Computed values

DFT-r2SCAN gives the (11-20) face of LiBaPd (space group No. 194) a specific surface energy of 0.41 J/m^2.
DFT-PBE predicts that the (110) surface of CeRh2 (space group Fd-3m) (another cut) has a specific surface energy of 1.57 J/m^2.
DFT-r2SCAN predicts that the (331) face of LaMgPd2 (space group No. 225) has a specific surface energy of 0.86 J/m^2.
r²SCAN+rVV10 predicts that the (01-12) face of delafossite AgAlO2 (space group No. 166) has a specific surface energy of 1.22 J/m^2.
DFT-r2SCAN gives the (100) face of AcRhSi (space group No. 198) a specific surface energy of 1.35 J/m^2.
r²SCAN+rVV10 predicts that the (100) surface of CsSiHSe (space group C2/m) has a specific surface energy of 0.26 J/m^2.
r²SCAN+rVV10 predicts that the (101) surface of BaIrGe3 (space group I4mm) has a specific surface energy of 1.15 J/m^2.
DFT-r2SCAN predicts that the (0001) surface of Ca3Ni7In2 (space group R3m) (another cut, no spin) has a specific surface energy of 1.10 J/m^2.
r²SCAN+rVV10 gives the (112) face of ZrVSb (space group No. 129) a specific surface energy of 1.71 J/m^2.
DFT-r2SCAN gives the (101) face of DyLuS3 (space group No. 62) a specific surface energy of 0.74 J/m^2.
r²SCAN+rVV10 gives the (0001) surface of Tc2H (space group P-3m1) a specific surface energy of 2.27 J/m^2.
r²SCAN+rVV10 gives the (210) face of Sc3BTe (space group No. 221) a specific surface energy of 1.34 J/m^2.